Calculated properties

Calculations on [Ni(HO2)(H2O)5]²⁺ dissolved in water (octahedral, quartet, ligand bound by 1 O, protonated at O; ligand, in any protonation state: peroxide) with B3LYP-D4/C-PCM with 12 explicit outer waters (remark: a ligand is largely a radical, so the oxidation state is only formal) yield an average distance from nickel to the oxygen donor atoms of the ligand of 2.119 Å, an average Ni–O_w bond distance of 2.091 Å, a n_HB donated to outer-shell waters of 10 and a total number of HBs accepted from the outer solvating waters of 4.